Calculated properties

InNi2Sn [Pmm2], neutral Sn vacancy defect (site 2 of 3), calculated in a cell of 24 atoms | optB86b-vdW | electronic DOS in a window of about ±0.4 eV centered on the Fermi energy: 0.555 states/eV per atom
Hf3V2W4 [Immm] | DFT-PBEsol | electronic DOS in a window of about ±0.4 eV centered on the Fermi energy: 1.011 states/eV per atom | E_mix (ref. Hf5W4 and V5W4, both I4/mmm): 8.958 meV/atom
PdAl [P213], V substituting for Pd, 6.25% V | DFT-HSE06 | electronic DOS in a window of about ±0.4 eV centered on the Fermi energy: 0.198 states/eV per atom | spin polarization P close to the Fermi level: 9.79 % | cell spin magnetic moment: 3.057 μB | maximum local spin moment: 2.508 μB
CN6Nb4Ta3 [I4mm], substitutional O impurity at the N site (site 3 of 6), 3.33% O-doped | DFT-r2SCAN | electronic DOS in a window of about ±0.4 eV centered on the Fermi energy: 0.367 states/eV per atom
Hf3InZr3 [P6_3/m] | DFT (LDA) | electronic DOS in a window of about ±0.4 eV centered on the Fermi energy: 1.097 states/eV per atom
TiCoAl4 [Amm2], neutral C interstitial, 36-atom cell | HISS | electronic DOS in a window of about ±0.4 eV centered on the Fermi energy: 0.326 states/eV per atom
Ni2YZn3 [P6/mmm], substitutional Hf impurity at the Y site, sublattice concentration 1/6 | DFT-HSE06 | electronic DOS in a window of about ±0.4 eV centered on the Fermi energy: 0.454 states/eV per atom
Ni2CuAgInSn [Amm2] | DFT-PBEsol | electronic DOS in a window of about ±0.4 eV centered on the Fermi energy: 0.482 states/eV per atom | E_mix (ref. Ni2CuAgIn2 and Ni2CuAgSn2, both Amm2): -19.49 meV/atom
Ge3NZr5 [P6_3/mcm] | DFT-PBEsol | electronic DOS in a window of about ±0.4 eV centered on the Fermi energy: 0.459 states/eV per atom | arithmetic mean of the Voigt and Reuss shear moduli: 102.6 GPa | VRH Young's modulus: 252.3 GPa | elastic stiffness coefficient c11: 312.7 GPa | elastic stiffness coefficient c12: 94.63 GPa | elastic stiffness coefficient c13: 77.80 GPa
Ag4In [I4/m], substitutional Li impurity at the Ag site, 25% Li-doped | optB88-vdW | electronic DOS in a window of about ±0.4 eV centered on the Fermi energy: 0.274 states/eV per atom
HfPdRhSn [F-43m] | rMS-RPBEl | electronic DOS in a window of about ±0.4 eV centered on the Fermi energy: 0.562 states/eV per atom
Zr2C (dizirconium carbide) [P-3m1], substitutional Ti impurity at the Zr site, 25% Ti-doped | DFT (LDA) | electronic DOS in a window of about ±0.4 eV centered on the Fermi energy: 0.853 states/eV per atom
Co2NiPdTe6 [R3], neutral Co vacancy defect (next to 1 Pd and 6 Te), calculated in a cell of 30 atoms | DFT-PBEsol | electronic DOS in a window of about ±0.4 eV centered on the Fermi energy: 0.658 states/eV per atom
Al3VZr2 [R-3m] | DFT-r2SCAN | electronic DOS in a window of about ±0.4 eV centered on the Fermi energy: 0.829 states/eV per atom
Ir2CoPt [P4mm] | DFT-PBEsol | electronic DOS in a window of about ±0.4 eV centered on the Fermi energy: 1.177 states/eV per atom | spin polarization P close to the Fermi level: -14.00 % | maximum local spin moment: 1.456 μB
MoS4Ti [Cm] | rev-vdW-DF2 | electronic DOS in a window of about ±0.4 eV centered on the Fermi energy: 0.389 states/eV per atom